DFT (r2SCAN) run on one N atom replacing one O atom in a-InGaZnO4, charge 0, with N bonded to Ga at 1.85 Å, Zn at 1.96 Å, In at 2.12 Å (remark: a learned potential made the glass) finished: net charge on that N (Bader partitioning) = -1.17 e